| formula | symmetry | theory | result |
|---|---|---|---|
| SrHg2ZnO4 | I222 | HSEsol | volume 15.4 Å³/atom |
| FeMgO2 | P-1 | r²SCAN+U | net moment 0.50 μB/atom |
| AgLu3N | Pm-3m | r2SCAN meta-GGA | net moment 0.21 μB/atom |
| Ac2SnSe3 | P-4m2 | HSE06 hybrid DFT | net moment 0.00 μB/atom |